DFT results

r²SCAN+rVV10 run on bare NiSi(010), in the setting Pnma, whose b is the shortest axis, Br atom (bonded to Si, and to Ni of the surface) of intact adsorbed SiBr4, coverage 0.89 per nm² (remark: the thin slab distorts; the surface is metastable, as it has a lower form; at best metastable, as a reacted form is lower) finished: length of the Br–Si bond = 2.24 Å, bond length between adsorbate Br and surface Ni = 2.57 Å, vertical distance above the highest heavy atom of the adsorbate-free surface = 2.6 Å